Simulation summary

1. GeH4 adsorbed on β-Si3N4(0001) with 6.0 NH2 and 6.0 NH per nm², coverage 0.67 per nm², intact: r2SCAN+rVV10 shortest nonbonded distance from adsorbate Ge to surface N 3.40 Å, largest change in Ge-H bond length on adsorption 0.009 Å